Computed values

formula	symmetry	case	method	remark	highest zone-center phonon [cm-1]
NbAu3Se3S	R3m	-	SevenNet-l3i5 (machine-learned potential)	without LO-TO splitting	348
Ta2WHfSi4	Pm	-	PET-OMat-S (machine-learned potential)	without LO-TO splitting	426
SrMgCl4	R-3m	-	PET-MAD-S 1.6 (machine-learned potential)	without LO-TO splitting	298
CdI2-type MgBr2	-	-	LDA	without LO-TO splitting	310
ZnAl2Se4	Fd-3m	-	GGA-PBE	without LO-TO splitting	370
W2NbCN2	P3m1	-	PET-OMat-S (machine-learned potential)	without LO-TO splitting	694
Sn3Y	Fm-3m	at a pressure of 1 GPa	GGA-PBEsol	without LO-TO splitting	112
Nb2AlLiO6	Pmm2	-	MACE-MPA-0 (machine-learned potential)	without LO-TO splitting	885
α′-InAg3	-	-	GGA-PBE	without LO-TO splitting	140
GeSi2	I-4m2	-	MACE-MPA-0 (machine-learned potential)	without LO-TO splitting	393
Ta4NbC5	P-6m2	-	PET-MAD-S 1.6 (machine-learned potential)	without LO-TO splitting	578
GaInSb2	P3m1	-	GGA-PBE	without LO-TO splitting	195